First-principles data

Ge1 O1 in No. 44, at a pressure of 2 GPa
functional: DFT (LDA)
lowest optical phonon at the zone centre (negative if imaginary): 129.6 cm⁻¹